## Al4Ag (R-3m), (10-17) face
r2SCAN results
surface energy per unit area: 0.9 J/m^2

## Ca8AuTa15O48 (P1), (-111) surface
r2SCAN results
remark: may be polar
surface energy per unit area: 1.1 J/m^2

## Ca2Li4Si2S3 (R-3m)
r2SCAN results
net spin moment: 0.0 Bohr magnetons per atom

## Mo2S7 (P3m1)
DD-r2SCANH with spin-orbit coupling results
computed band gap: 1.5 eV

## LiAcMo6Se6S2 (P-1)
r2SCAN results
ε∞ (r2SCAN): 11.82

## ZrGd2O5 (Cmcm)
r2SCAN+rVV10 results
elongation of the crystal's equilibrium form: 1.08
flatness of the equilibrium crystal shape: 1.23
percentage area of the main crystallographic form in the equilibrium habit: 45 %
average surface energy of the equilibrium crystal shape: 1.08 J/m^2
E_f of a 5 nm nanoparticle: -3.604 eV/atom
equilibrium morphology sphericity: 0.87

## AlGa2Ni5 (Cmmm), (110) face, spin-restricted
r2SCAN results
vacuum work function: 4.5 eV

## CdRb2SiTe4 (I-42m)
r2SCAN results
volume: 36 Å³/atom